[DD-RSH-CAM] HfZrO4 (space group Cmmm), Sr on Zr's site: nearest-neighbour distance d_NN of Sr (neighbour: O), charge +2 = 2.26 Å, displacement of Sr from the lattice site in charge state +2 = 0.45 Å, nearest-neighbour distance d_NN of Sr (neighbour: O), charge +1 = 2.22 Å, displacement of Sr from the lattice site in charge state +1 = 0.46 Å, nearest-neighbour distance d_NN of Sr (neighbour: O), charge -1 = 2.31 Å, displacement of Sr from the lattice site in charge state -1 = 0.11 Å